DFT results

1. TlPuGeO5 (space group P-1): r2SCAN closest Ge–O contact distance 1.75 angstrom, closest Pu–O contact distance 2.03 angstrom, closest Tl–O contact distance 2.76 angstrom
2. Tl2YAcSe4 (space group P2/m): r2SCAN+rVV10 shifted to the HSE06 gap refractive index nb at 589 nm 2.87, refractive index for 589 nm light polarised parallel to the a-axis 2.88, refractive index along c* at a wavelength of 589 nm 2.95
3. C16H17N3O4 (space group P-1): r2SCAN+rVV10 distance between nearest carbon atoms 1.38 angstrom
4. LiZnAcF6 (space group P312): HSE06 calculated band gap Eg 7.74 eV